Formula & Space group & System & Theory & Calculated widest gap near the Fermi level [eV] & Calculated gap between filled and empty levels [eV] & Net spin moment of the cell [μB] & Largest spin moment on one atom [μB] \\
\hline
cubic VHfF$_6$ & Fm-3m, cubic & $\mathrm{v_{F}}^{0}$, 32-atom supercell & HSE06 & 1.946 & 1.946 & 13 & 2.538 \\